Calculated properties

DFT (PBE) run on C2NbTi (R-3m) finished: density of states within about 0.2 eV of the Fermi energy = 0.311 states/eV per atom, average band velocity magnitude at EF = 6.234 10⁵ m/s
DFT (PBE) run on PdPtSi2 (Pmn21) finished: density of states within about 0.2 eV of the Fermi energy = 0.253 states/eV per atom
DFT (r2SCAN) run on NiSi2 (100) (I4/mcm), 5.5 Å film finished: density of states within about 0.2 eV of the Fermi energy = 0.278 states/eV per atom
DFT (PBE) run on CuSe2 (Pa-3), (110) surface, 6.6 Å film finished: density of states within about 0.2 eV of the Fermi energy = 0.582 states/eV per atom
revPBE run on InPdSn (11-20) (P3m1), 6.8 Å film (remark: doubtful) finished: density of states within about 0.2 eV of the Fermi energy = 0.478 states/eV per atom
DFT (PBEsol) run on Ag, (0001)-oriented film, about 12 Å thick, with Al for the outermost Ag finished: density of states within about 0.2 eV of the Fermi energy = 0.333 states/eV per atom
DFT (PBE) run on Fe3Ni2 (001) (Immm), 6.7 Å film finished: density of states within about 0.2 eV of the Fermi energy = 1.008 states/eV per atom, DOS spin polarization near EF = -65.85 %, highest spin moment of any atom = 2.668 μB
AM05 run on fluorite-type PtSn2 (111), 11.2 Å film finished: density of states within about 0.2 eV of the Fermi energy = 0.413 states/eV per atom
DFT (LDA) run on ordered Zr0.5Ti0.5Si (100) (Pmn21), 5.6 Å film finished: density of states within about 0.2 eV of the Fermi energy = 0.557 states/eV per atom
DFT (PBE) run on FeNi2 (I4/mmm), (001) surface, 15.9 Å film finished: density of states within about 0.2 eV of the Fermi energy = 0.884 states/eV per atom, DOS spin polarization near EF = -61.22 %, highest spin moment of any atom = 2.675 μB
DFT (PBE) run on Mo2CoS4 (C2/m), (100) surface, 5.6 Å film finished: density of states within about 0.2 eV of the Fermi energy = 0.983 states/eV per atom
DFT (PBEsol) run on Hf2N3Nb (001) (Immm), 9.5 Å film finished: density of states within about 0.2 eV of the Fermi energy = 0.514 states/eV per atom
DFT (PBEsol) run on Co, (110)-oriented film, about 9 Å thick finished: density of states within about 0.2 eV of the Fermi energy = 1.134 states/eV per atom, DOS spin polarization near EF = -71.19 %, highest spin moment of any atom = 1.823 μB
r2SCAN+D3(BJ) run on Br2Ca2CuO2 (I4/mmm) finished: density of states within about 0.2 eV of the Fermi energy = 0.117 states/eV per atom
DFT (r2SCAN) run on CaNSr (110) (P2/m), 6.3 Å film finished: density of states within about 0.2 eV of the Fermi energy = 0.373 states/eV per atom
DFT (LDA) run on hexagonal FeGe (P6/mmm) finished: density of states within about 0.2 eV of the Fermi energy = 0.842 states/eV per atom, DOS spin polarization near EF = -35.77 %, highest spin moment of any atom = 1.542 μB; vs expt.: ordered moment 1.7 μB (hexagonal, for Fe, neutron diffraction)
DFT (PBE) run on rock-salt ZrN (Fm-3m), (001) surface, 13.7 Å film finished: density of states within about 0.2 eV of the Fermi energy = 0.291 states/eV per atom
DFT (PBE) run on FeB-type SiTi (010), 3.6 Å film finished: density of states within about 0.2 eV of the Fermi energy = 0.849 states/eV per atom
DFT (r2SCAN) run on ordered W0.6Mo0.4 (010) (Fmmm), 4.5 Å film finished: density of states within about 0.2 eV of the Fermi energy = 0.861 states/eV per atom
DFT (PBEsol) run on CNZr2 (R-3m) finished: density of states within about 0.2 eV of the Fermi energy = 0.251 states/eV per atom, average band velocity magnitude at EF = 8.165 10⁵ m/s
DFT (LDA) run on SrCuZnGe2 (I-4m2), (100) surface, 4.2 Å film (remark: doubtful) finished: density of states within about 0.2 eV of the Fermi energy = 0.382 states/eV per atom
revPBE run on MgAl (R-3m) finished: density of states within about 0.2 eV of the Fermi energy = 0.416 states/eV per atom, average band velocity magnitude at EF = 11.78 10⁵ m/s
DFT (PBEsol) run on AuCoSi2 (Pmn21) finished: density of states within about 0.2 eV of the Fermi energy = 0.327 states/eV per atom
DFT (LDA) run on Al2NiTa (100) (I-4m2), 3.8 Å film (remark: doubtful) finished: density of states within about 0.2 eV of the Fermi energy = 0.539 states/eV per atom